Calculated properties

According to binary-encounter-Bethe (BEB) theory on G0W0 levels//ωB97X-D3(BJ), gaseous TaBr4 (name: tantalum tetrabromide) (remark: not checked against measurements) has a total electron impact ionisation cross-section at 50 eV of 21.5 Å², a total electron impact ionisation cross-section at 70 eV of 21.7 Å², a total electron impact ionisation cross-section at 100 eV of 20.3 Å², a total electron impact ionisation cross-section at 200 eV of 15.2 Å², a total electron impact ionisation cross-section at 500 eV of 8.51 Å² and a total electron impact ionisation cross-section at 1000 eV of 5.06 Å².
At the binary-encounter-Bethe (BEB) theory on G0W0 levels//ωB97X-D3(BJ) level, gaseous Ta(OEt)3 (name: triethoxotantalum) (remark: not checked against measurements) shows a total electron impact ionisation cross-section at 50 eV of 28.3 Å², a total electron impact ionisation cross-section at 70 eV of 29.7 Å², a total electron impact ionisation cross-section at 100 eV of 28.9 Å², a total electron impact ionisation cross-section at 200 eV of 23.0 Å², a total electron impact ionisation cross-section at 500 eV of 13.6 Å² and a total electron impact ionisation cross-section at 1000 eV of 8.27 Å².